DFT results

When Dy2ScNbO7 (Imma, no. 74) is calculated with DFT-r2SCAN (remark: 4f moments left out), the net spin moment is 0.00 μB/atom.
We ran r²SCANh on Zr3SnMo8O32 (C2, no. 5) and found that its net spin moment is 0.00 μB/atom.
We ran DFT-r2SCAN on Ir2Si (Pnma, no. 62) and found that its net spin moment is 0.00 μB/atom.
We ran DFT-r2SCAN on Sr2Ni2Cu15 (R-3m, no. 166) and found that its net spin moment is 0.00 μB/atom.
When TiMoAs2 (Pmc2_1, no. 26) is calculated with DFT-r2SCAN, the net spin moment is 0.00 μB/atom.
When Ta2Ru3Pd3 (Pmmm, no. 47) is calculated with DFT-r2SCAN, the net spin moment is 0.00 μB/atom.
We ran vdW-DF3-opt2 on Sn4SbTe7 (P-3m1) and found that its net spin moment is 0.00 μB/atom.
When Sc5Se6 (C2/m) is calculated with DFT-r2SCAN, the net spin moment is 0.00 μB/atom.
We ran DFT-r2SCAN on Mg2Au3Ga (P-3m1, no. 164) and found that its net spin moment is 0.00 μB/atom.
When Ba24Zr5RuO36 (P-3, no. 147) is calculated with DFT-r2SCAN (remark: the magnetic order is undecided), the net spin moment is 0.03 μB/atom.
When Cu2GeO3 (Cc, no. 9) is calculated with DFT-HSE06, the net spin moment is 0.00 μB/atom.
We ran HSEsol on Ca5Pb2MgBr16 (Cm, no. 8) and found that its net spin moment is 0.00 μB/atom.
We ran DFT-HSE06 on Zn2SiS4 (I-42m, no. 121) and found that its net spin moment is 0.00 μB/atom.
When FeCr2Te4 (C2/m, no. 12) is calculated with DFT-r2SCAN, the net spin moment is 1.40 μB/atom.
When La6Ir3Pt (R3, no. 146) is calculated with DFT-r2SCAN (remark: the magnetic order is undecided), the net spin moment is 0.04 μB/atom.
We ran HSE06+D3 on AgHg2AlSe4 (I-42m, no. 121) and found that its net spin moment is 0.00 μB/atom.
We ran DFT-r2SCAN on Ag2HgSnSeS3 (Cm) and found that its net spin moment is 0.00 μB/atom.
When MgRuSb (F-43m, no. 216) is calculated with r²SCAN+rVV10, the net spin moment is 0.00 μB/atom.
When Zn3V2TeO10 (P21/c) is calculated with DFT-r2SCAN, the net spin moment is 0.00 μB/atom.
When Cu2CdSiTe2S2 (C2, no. 5) is calculated with r²SCAN+rVV10, the net spin moment is 0.00 μB/atom.
We ran DFT-r2SCAN on La3Cu3Bi4 (I-43d, no. 220) and found that its net spin moment is 0.00 μB/atom.
When cadmium diarsenide (CdAs2) (I4_122, no. 98) is calculated with HSE06+D3, the net spin moment is 0.00 μB/atom.
When CaAg2O4 (I41/a) is calculated with r²SCAN+U, the net spin moment is 0.00 μB/atom.
When Sc7Al8WF48 (R-3, no. 148) is calculated with DFT-r2SCAN (remark: the magnetic order is undecided), the net spin moment is 0.05 μB/atom.
When mercurous tungstate (Hg2WO4) (C2/c, no. 15) is calculated with DFT-r2SCAN, the net spin moment is 0.00 μB/atom.
We ran DFT-r2SCAN on BaGaN (C2/m, no. 12) and found that its net spin moment is 0.00 μB/atom.
We ran DFT-HSE06 on La24Al7VO48 (Cm, no. 8) (remark: the magnetic order is undecided) and found that its net spin moment is 0.03 μB/atom.
We ran DFT-r2SCAN on Cs3As5O9 (P31m, no. 157) and found that its net spin moment is 0.00 μB/atom.
We ran r²SCAN+rVV10 on CoSc7Cl12 (R-3) and found that its net spin moment is 0.00 μB/atom.
We ran r²SCAN+U on BiCu4Al7O16 (P2/m, no. 10) and found that its net spin moment is 0.00 μB/atom.
We ran r²SCANh on In26BN27 (F-43m, no. 216) and found that its net spin moment is 0.00 μB/atom.
When TaCoB2 (Pnma, no. 62) is calculated with DFT-r2SCAN, the net spin moment is 0.00 μB/atom.